First-principles data

Within rev-vdW-DF2, cyclo[CCH2CH2CHCHCH2CHCH] adsorbed on Rh(100) is found to have a d_min(C–Rh), adsorbate C to surface Rh of 2.01 Å, a d_min(H–Rh), adsorbate H to surface Rh of 1.98 Å, a longest intra-adsorbate C-C bond length of 1.53 Å and an intramolecular C–H bond length of the adsorbed species of 1.14 Å.